Calculated properties

r2SCAN with HSE06 band edges predicts that vanadium substituting for magnesium in Mg$_2$PN$_3$ in Cmc2$_1$, No. 36 has a 300 K emission peak width (FWHM) for capture of a VBM hole by the 0 charge state of 0.64 eV.
r2SCAN meta-GGA gives HoNi2Ge2 in I4/mmm a hyperbolic spectral bandwidth Δ(ħω) of 0.00 eV.
r2SCAN meta-GGA predicts that NbPdAu in Pnma, No. 62 has a Nb-site V$_{zz}$ of 1.03 ×10²¹ V/m².
r2SCAN meta-GGA predicts that the 193Ir Mössbauer spectrum of Hf2CoIr in P4/mmm has a ΔE$_Q$(Ir) of -2.90 mm/s, an Ir-site V$_{zz}$ of -18.8 ×10²¹ V/m² and an iridium electric field gradient (EFG) asymmetry parameter of 0.00.
r2SCAN + SOC gives VCoPdPt in I$\bar{4}$m2, No. 119 a magnetocrystalline anisotropy energy per unit volume of -1.60 MJ/m³ and a magneto-crystalline anisotropy energy E$_{MCA}$ of -0.27 meV per magnetic atom.
GW (G0W0 from r2SCAN) predicts that PbB$_2$O$_3$F$_2$ in P31m, No. 157 has a calculated direct band gap of 8.39 eV, a QP renormalization factor Z$_{VBM}$ of 0.82, a calculated fundamental gap including spin–orbit effects of 7.57 eV and a calculated lowest direct bandgap including spin-orbit interaction of 7.71 eV.
r2SCAN meta-GGA predicts that BaRu(AsO4)2 in P-3 has an rms vibrational amplitude of ruthenium in a direction perpendicular to c at 298 K of 0.066 Å.
r2SCAN with HSE06 band edges predicts that S$_{i}$ in KHfS$_2$F in P2$_1$/m, No. 11 has a trap level E$_t$ − E$_v$ (2+/0) of 0.39 eV, a trap depth E$_c$ − E$_t$ (0/−) of 0.07 eV and a trap depth E$_c$ − E$_t$ (−/2−) of 0.06 eV.